DFT results

DFT-HSE06 gives PtRh$_8$(110) (space group I4/mmm) (11.4 Å thick film) a calculated band gap of 0.00 eV.
AM05 predicts that CaMgYZn(110) (space group F$\bar{4}$3m) (10.4 Å thick film) has a calculated band gap of 0.00 eV.
N12-SX predicts that the (110) surface of Sr2PtH6 (space group Cmce) (10.2 Å film) has a calculated band gap of 2.82 eV.
HSE12s gives La4PSe3 (space group I4/mmm) a calculated band gap of 0.00 eV.
DFT-HSE06 predicts that GaIn$_2$SeTe$_2$(100) (space group I4mm) (8.4 Å thick film) has a calculated band gap of 0.00 eV.
HISS gives the (100) surface of Ni3Sb (space group I4/mmm) (7.3 Å film) a calculated band gap of 0.00 eV.
DFT-HSE06 predicts that Ir$_2$MgSc$_3$ (space group P4/mmm) has a calculated band gap of 0.00 eV.
HISS+SOC predicts that a 2D sheet of PS$_2$SeZn (space group C2/m) (1-layer) has a calculated band gap of 3.58 eV.